First-principles data

At the rev-vdW-DF2 level, the band of the bend of OH bonded to Hf and Zr (the highest in wavenumber of 3 such; one mode per cell) at the reacting site after the step Zr-O-H* + HfCl4 → Zr-O-HfCl3* + HCl (earlier: ZrCl4 binds at O-H and loses Cl as HCl, then H2O replaces the grafted group's Cl with OH, releasing HCl (three times)) on α-cristobalite SiO2(101) with 4.9 single silanols per nm² (1.6 nm² cell) (remark: such values missed their lab check in r2SCAN+rVV10; the product may have lower forms) shows an ω<sub>harm</sub> of 765 cm^-1.